First-principles data

Formula	Space group	System	Method	Calculated minimum direct band gap [eV]	expt.
tetragonal Ba2LiScO4 (barium lithium scandium oxide)	No. 123	+1% biaxial strain in the (001) plane	HSE06	3.166	-
monoclinic ScAlNb2O8 (scandium aluminum niobium oxide)	No. 8	on the lattice of LuAlNb2O8	r2SCAN	4.098	-
wurtzite GaN	P63mc	+2% uniaxial strain along [0001]	GW (G₀W₀@PBE)	2.905	unstrained GaN (wurtzite, P63mc): band gap 3.44 eV (300 K)
CdZnSeTe	P3m1	-	PBEsol	0.662	-